First-principles data

* (Mg, Nb)-codoped t-HfO2 (P42/nmc) with dopants on 6.25% and 12.5% of cation sites, respectively, 0 GPa, Hf26Nb4Mg2O64 quasirandom supercell, single configuration: r²SCAN+rVV10 (remark: the tetragonal cell is distorted, and is tetragonal only on average) average QTAIM atomic charge of Nb 2.87 e, average QTAIM atomic charge of Hf 2.73 e, average QTAIM atomic charge of Mg 1.77 e, average QTAIM atomic charge of O -1.34 e